DFT results

gas-phase reaction SiH2Cl2 + H2O → SiHCl2(OH) + H2 by transition-state theory on r²SCAN-D4//PBE0-D3(BJ) (remark: not checked against measurements; the barrier from the reactants' complex may be much higher) -> log10 of the rate per molecule in s⁻¹ under 100 Pa of the co-reactant (200 °C) -10.5, log10 of the rate per molecule in s⁻¹ under 100 Pa of the co-reactant (300 °C) -8.2, log10 of the rate per molecule in s⁻¹ under 100 Pa of the co-reactant (400 °C) -6.5
gas-phase reaction ZrEt4 + H2S → ZrEt3(SH) + C2H6 by transition-state theory on ωB97M(2)//PBE0-D3(BJ) (remark: not checked against measurements; the barrier from the reactants' complex may be much higher) -> log10 of the rate per molecule in s⁻¹ under 100 Pa of the co-reactant (200 °C) 0.4, log10 of the rate per molecule in s⁻¹ under 100 Pa of the co-reactant (300 °C) 0.5, log10 of the rate per molecule in s⁻¹ under 100 Pa of the co-reactant (400 °C) 0.7
gas-phase reaction PdCp(allyl) + HF → Pd(allyl)F + CpH by transition-state theory on CCSD(T)//PBE0-D3(BJ) (remark: not checked against measurements; the saddle lies below the separated products; the barrier from the reactants' complex may be much higher) -> log10 of the rate per molecule in s⁻¹ under 100 Pa of the co-reactant (200 °C) -4.0, log10 of the rate per molecule in s⁻¹ under 100 Pa of the co-reactant (300 °C) -2.6, log10 of the rate per molecule in s⁻¹ under 100 Pa of the co-reactant (400 °C) -1.8
gas-phase reaction BEt3 + H2S → BEt2(SH) + C2H6 by transition-state theory on CCSD(T)//PBE0-D3(BJ) (remark: not checked against measurements; the barrier from the reactants' complex may be much higher) -> log10 of the rate per molecule in s⁻¹ under 100 Pa of the co-reactant (200 °C) -7.3, log10 of the rate per molecule in s⁻¹ under 100 Pa of the co-reactant (300 °C) -5.6, log10 of the rate per molecule in s⁻¹ under 100 Pa of the co-reactant (400 °C) -4.4
gas-phase reaction Nb(OtBu)5 + NH3 → Nb(NH2)(OtBu)4 + tBuOH by transition-state theory on r²SCAN-D4//PBE0-D3(BJ) (remark: not checked against measurements; the saddle lies below the separated products; the barrier from the reactants' complex may be much higher) -> log10 of the rate per molecule in s⁻¹ under 100 Pa of the co-reactant (200 °C) -0.4, log10 of the rate per molecule in s⁻¹ under 100 Pa of the co-reactant (300 °C) -0.1, log10 of the rate per molecule in s⁻¹ under 100 Pa of the co-reactant (400 °C) 0.1
gas-phase reaction WCl5 + HF → WFCl4 + HCl by transition-state theory on PBE0-D3(BJ) (remark: not checked against measurements; spin-orbit coupling is treated only roughly; the barrier from the reactants' complex may be much higher) -> log10 of the rate per molecule in s⁻¹ under 100 Pa of the co-reactant (200 °C) 1.3, log10 of the rate per molecule in s⁻¹ under 100 Pa of the co-reactant (300 °C) 1.6, log10 of the rate per molecule in s⁻¹ under 100 Pa of the co-reactant (400 °C) 1.8
gas-phase reaction Nb(NtBu)(NEt2)3 + SiH4 → Nb(NtBu)H(NEt2)2 + SiH3(NEt2) by transition-state theory on r²SCAN-D4//ωB97M-V (remark: not checked against measurements; the saddle lies below the separated products; a lower saddle may have been missed) -> log10 of the rate per molecule in s⁻¹ under 100 Pa of the co-reactant (200 °C) -4.7, log10 of the rate per molecule in s⁻¹ under 100 Pa of the co-reactant (300 °C) -3.6, log10 of the rate per molecule in s⁻¹ under 100 Pa of the co-reactant (400 °C) -2.9
the gas-phase reaction NiCl2 + H2 → NiHCl + HCl by transition-state theory on ωB97M(2)//ωB97M-V (remark: not checked against measurements; the saddle lies below the separated products; the program warned about an electronic state; oxidative addition wasn't searched) -> log10 of the rate per molecule in s⁻¹ under 100 Pa of the co-reactant (200 °C) -7.2, log10 of the rate per molecule in s⁻¹ under 100 Pa of the co-reactant (300 °C) -4.9, log10 of the rate per molecule in s⁻¹ under 100 Pa of the co-reactant (400 °C) -3.4
the gas-phase reaction Al(OEt)3 + H2S → Al(OEt)2(SH) + EtOH by transition-state theory on ωB97M(2)//PBE0-D3(BJ) (remark: not checked against measurements; the saddle lies below the separated products; the reactants first form a complex; the barrier from the reactants' complex may be much higher) -> log10 of the rate per molecule in s⁻¹ under 100 Pa of the co-reactant (200 °C) 3.9, log10 of the rate per molecule in s⁻¹ under 100 Pa of the co-reactant (300 °C) 3.6, log10 of the rate per molecule in s⁻¹ under 100 Pa of the co-reactant (400 °C) 3.4
gas-phase reaction GeH4 + HF → GeH3F + H2 by transition-state theory on r²SCAN-D4//PBE0-D3(BJ) (remark: not checked against measurements; a structure keeps a stray imaginary mode; the barrier from the reactants' complex may be much higher) -> log10 of the rate per molecule in s⁻¹ under 100 Pa of the co-reactant (200 °C) -11.7, log10 of the rate per molecule in s⁻¹ under 100 Pa of the co-reactant (300 °C) -8.9, log10 of the rate per molecule in s⁻¹ under 100 Pa of the co-reactant (400 °C) -6.9
gas-phase reaction Ge(OiPr)4 + H2S → Ge(OiPr)3(SH) + iPrOH by transition-state theory on ωB97M(2)//PBE0-D3(BJ) (remark: not checked against measurements; the barrier from the reactants' complex may be much higher) -> log10 of the rate per molecule in s⁻¹ under 100 Pa of the co-reactant (200 °C) -6.6, log10 of the rate per molecule in s⁻¹ under 100 Pa of the co-reactant (300 °C) -5.1, log10 of the rate per molecule in s⁻¹ under 100 Pa of the co-reactant (400 °C) -4.0
the gas-phase reaction GeI4 + HF → GeFI3 + HI by transition-state theory on ωB97M(2)//PBE0-D3(BJ) (remark: not checked against measurements; the barrier from the reactants' complex may be much higher) -> log10 of the rate per molecule in s⁻¹ under 100 Pa of the co-reactant (200 °C) -11.1, log10 of the rate per molecule in s⁻¹ under 100 Pa of the co-reactant (300 °C) -8.6, log10 of the rate per molecule in s⁻¹ under 100 Pa of the co-reactant (400 °C) -6.8
gas-phase reaction MoCpH(CO)3 + NH3 → MoCp(NH2)(CO)3 + H2 by transition-state theory on ωB97M-V//PBE0-D3(BJ) (remark: not checked against measurements; the barrier from the reactants' complex may be much higher) -> log10 of the rate per molecule in s⁻¹ under 100 Pa of the co-reactant (200 °C) -29.0, log10 of the rate per molecule in s⁻¹ under 100 Pa of the co-reactant (300 °C) -23.5, log10 of the rate per molecule in s⁻¹ under 100 Pa of the co-reactant (400 °C) -19.6
gas-phase reaction SiH3Cl + H2O → SiH2Cl(OH) + H2 by transition-state theory on CCSD(T)//PBE0-D3(BJ) (remark: not checked against measurements; the barrier from the reactants' complex may be much higher) -> log10 of the rate per molecule in s⁻¹ under 100 Pa of the co-reactant (200 °C) -12.5, log10 of the rate per molecule in s⁻¹ under 100 Pa of the co-reactant (300 °C) -9.8, log10 of the rate per molecule in s⁻¹ under 100 Pa of the co-reactant (400 °C) -7.8
the gas-phase reaction SiMe3(NMe2) + H2O → SiMe2(NMe2)(OH) + CH4 by transition-state theory on r²SCAN-D4//PBE0-D3(BJ) (remark: not checked against measurements; the barrier from the reactants' complex may be much higher) -> log10 of the rate per molecule in s⁻¹ under 100 Pa of the co-reactant (200 °C) -17.0, log10 of the rate per molecule in s⁻¹ under 100 Pa of the co-reactant (300 °C) -13.8, log10 of the rate per molecule in s⁻¹ under 100 Pa of the co-reactant (400 °C) -11.4
the gas-phase reaction PdCp(allyl) + NH3 → PdCp(NH2) + propene by transition-state theory on ωB97M-V//PBE0-D3(BJ) (remark: not checked against measurements; the saddle lies below the separated products; a ground state's spin is unsure; the barrier from the reactants' complex may be much higher) -> log10 of the rate per molecule in s⁻¹ under 100 Pa of the co-reactant (200 °C) -9.6, log10 of the rate per molecule in s⁻¹ under 100 Pa of the co-reactant (300 °C) -7.5, log10 of the rate per molecule in s⁻¹ under 100 Pa of the co-reactant (400 °C) -6.0
the gas-phase reaction MoCpMe(CO)3 + H2 → MoHMe(CO)3 + CpH by transition-state theory on ωB97M-V//PBE0-D3(BJ) (remark: not checked against measurements; oxidative addition wasn't searched) -> log10 of the rate per molecule in s⁻¹ under 100 Pa of the co-reactant (200 °C) -23.0, log10 of the rate per molecule in s⁻¹ under 100 Pa of the co-reactant (300 °C) -18.2, log10 of the rate per molecule in s⁻¹ under 100 Pa of the co-reactant (400 °C) -14.8
gas-phase reaction TaBr5 + NH3 → TaBr4(NH2) + HBr by transition-state theory on ωB97M(2)//PBE0-D3(BJ) (remark: not checked against measurements; the barrier from the reactants' complex may be much higher) -> log10 of the rate per molecule in s⁻¹ under 100 Pa of the co-reactant (200 °C) -1.4, log10 of the rate per molecule in s⁻¹ under 100 Pa of the co-reactant (300 °C) -0.7, log10 of the rate per molecule in s⁻¹ under 100 Pa of the co-reactant (400 °C) -0.3
gas-phase reaction SiMe2(NMe2)2 + H2O → SiMe(NMe2)2(OH) + CH4 by transition-state theory on ωB97M(2)//PBE0-D3(BJ) (remark: not checked against measurements; the barrier from the reactants' complex may be much higher) -> log10 of the rate per molecule in s⁻¹ under 100 Pa of the co-reactant (200 °C) -20.1, log10 of the rate per molecule in s⁻¹ under 100 Pa of the co-reactant (300 °C) -16.3, log10 of the rate per molecule in s⁻¹ under 100 Pa of the co-reactant (400 °C) -13.6
gas-phase reaction ZrF4 + H2S → ZrF3(SH) + HF by transition-state theory on PBE0-D3(BJ) (remark: not checked against measurements; the saddle lies below the separated products; the barrier from the reactants' complex may be much higher) -> log10 of the rate per molecule in s⁻¹ under 100 Pa of the co-reactant (200 °C) -1.9, log10 of the rate per molecule in s⁻¹ under 100 Pa of the co-reactant (300 °C) -1.0, log10 of the rate per molecule in s⁻¹ under 100 Pa of the co-reactant (400 °C) -0.3
gas-phase reaction SiMe3(OEt) + NH3 → SiMe2(NH2)(OEt) + CH4 by transition-state theory on r²SCAN-D4//PBE0-D3(BJ) (remark: not checked against measurements; the barrier from the reactants' complex may be much higher) -> log10 of the rate per molecule in s⁻¹ under 100 Pa of the co-reactant (200 °C) -18.3, log10 of the rate per molecule in s⁻¹ under 100 Pa of the co-reactant (300 °C) -14.7, log10 of the rate per molecule in s⁻¹ under 100 Pa of the co-reactant (400 °C) -12.1
the gas-phase reaction TaF5 + SiH4 → TaHF4 + SiH3F by transition-state theory on ωB97M-V//PBE0-D3(BJ) (remark: not checked against measurements) -> log10 of the rate per molecule in s⁻¹ under 100 Pa of the co-reactant (200 °C) -4.7, log10 of the rate per molecule in s⁻¹ under 100 Pa of the co-reactant (300 °C) -3.3, log10 of the rate per molecule in s⁻¹ under 100 Pa of the co-reactant (400 °C) -2.4
gas-phase reaction Ga(NEt2)3 + H2O → Ga(NEt2)2(OH) + HNEt2 by transition-state theory on r²SCAN-D4//PBE0-D3(BJ) (remark: not checked against measurements; the saddle lies below the separated products; the reactants first form a complex; the barrier from the reactants' complex may be much higher) -> log10 of the rate per molecule in s⁻¹ under 100 Pa of the co-reactant (200 °C) 5.4, log10 of the rate per molecule in s⁻¹ under 100 Pa of the co-reactant (300 °C) 4.8, log10 of the rate per molecule in s⁻¹ under 100 Pa of the co-reactant (400 °C) 4.4
gas-phase reaction ZrCp2Me2 + HF → ZrCpMe2F + CpH by transition-state theory on ωB97M(2)//PBE0-D3(BJ) (remark: not checked against measurements; the barrier from the reactants' complex may be much higher) -> log10 of the rate per molecule in s⁻¹ under 100 Pa of the co-reactant (200 °C) -5.5, log10 of the rate per molecule in s⁻¹ under 100 Pa of the co-reactant (300 °C) -3.9, log10 of the rate per molecule in s⁻¹ under 100 Pa of the co-reactant (400 °C) -2.9